Computed values

Task: estimate the ωB97X-D3(BJ) result for the gas-phase protolysis TaH3Cp2 + HCl → TaH3CpCl + CpH.
Answer: R_Ta–C (reacting bond in reactant 1) 2.38 angstrom, MBO(Ta–C) for the reacting bond in the first reactant 2.00, q_Hirshfeld(Ta) in the first reactant 0.25 e, r(H-Cl) for the reacting bond of reactant 2 1.28 angstrom and Mayer bond order in reactant 2 of the H–Cl bond involved in the reaction 0.99

Task: estimate the ωB97X-D3(BJ) result for the pre-reactive complex for the protonolysis reaction Ta(CH₃O)₂(CH₃)Cl₂ + CH₃OH → Ta(CH₃O)₃Cl₂ + CH₄ in the gas phase (total electron spin 0).
Answer: r_Ta–C (bond cleaved in the reaction) 2.21 angstrom, Mayer bond index of the Ta-C bond that the reaction cleaves 0.97, r_H–O (bond cleaved in the reaction) 0.97 angstrom, Mayer bond index of the H-O bond that the reaction cleaves 0.93, Ta–O distance (bond formed in the reaction) 2.31 angstrom and Mayer bond order for the tantalum–oxygen bond established in the course of the reaction 0.34